Computed values

PBEsol (partly with r²SCAN force constants) + T-matrix and Boltzmann transport run on tetragonal rutile SnO2, Be_Sn center, q = -2, Be relaxed off-site, no electron–phonon scattering, defect density 1e20 cm⁻³ (remark: the same calculation in r2SCAN missed its lab check on dopants that give free carriers; the defect's scattering is probably a little low) finished: mean defect-induced phonon scattering rate at 1.5 THz = 7.3 ns⁻¹, mean defect-induced phonon scattering rate at 2 THz = 29 ns⁻¹, mean defect-induced phonon scattering rate at 3 THz = 95 ns⁻¹, mean defect-induced phonon scattering rate at 4 THz = 110 ns⁻¹, mean defect-induced phonon scattering rate at 6 THz = 140 ns⁻¹, mean defect-induced phonon scattering rate at 8 THz = 130 ns⁻¹
HSE06 (partly with r²SCAN force constants) + T-matrix and Boltzmann transport run on beta-Si3N4 (P63/m), H_N center, H_N on the 2c site (3-fold axis), q = -2, relaxed to H_i beside V_N, phonon–carrier scattering neglected, 1e20 cm^-3 (remark: the same calculation in r2SCAN missed its lab check on dopants that give free carriers; the defect's scattering is probably a little low; this method makes the pure crystal's conductivity far too high; rough, as an atom is too loosely held to be harmonic) finished: mean defect-induced phonon scattering rate at 2 THz = 1.3 ns⁻¹, mean defect-induced phonon scattering rate at 3 THz = 8.7 ns⁻¹, mean defect-induced phonon scattering rate at 4 THz = 23 ns⁻¹, mean defect-induced phonon scattering rate at 6 THz = 130 ns⁻¹, mean defect-induced phonon scattering rate at 8 THz = 140 ns⁻¹, mean defect-induced phonon scattering rate at 12 THz = 150 ns⁻¹
PBEsol (partly with r²SCAN force constants) + T-matrix and Boltzmann transport run on wurtzite ZnO (P63mc), Br_O center, defects of charge +1 at 1 × 10²⁰ cm⁻³, no scattering by free electrons or holes (remark: the same calculation in r2SCAN missed its lab check on dopants that give free carriers; the defect's scattering is probably a little low; the longest shear waves are probably too slow) finished: mean defect-induced phonon scattering rate at 0.5 THz = 0.028 ns⁻¹, mean defect-induced phonon scattering rate at 1 THz = 0.74 ns⁻¹
PBEsol (partly with r²SCAN force constants) + T-matrix and Boltzmann transport run on ZnInGaO4 (R3m), Sr_Ga center, modeled as ordered, q = -1 defects at 1E20/cm³, no phonon scattering by electrons or holes (remark: the same calculation in r2SCAN missed its lab check on dopants that give free carriers; the defect's scattering is probably a little low; the real, disordered material conducts heat much less well) finished: mean defect-induced phonon scattering rate at 0.5 THz = 0.031 ns⁻¹, mean defect-induced phonon scattering rate at 1 THz = 0.65 ns⁻¹, mean defect-induced phonon scattering rate at 1.5 THz = 6.2 ns⁻¹, mean defect-induced phonon scattering rate at 2 THz = 160 ns⁻¹, mean defect-induced phonon scattering rate at 3 THz = 67 ns⁻¹, mean defect-induced phonon scattering rate at 4 THz = 71 ns⁻¹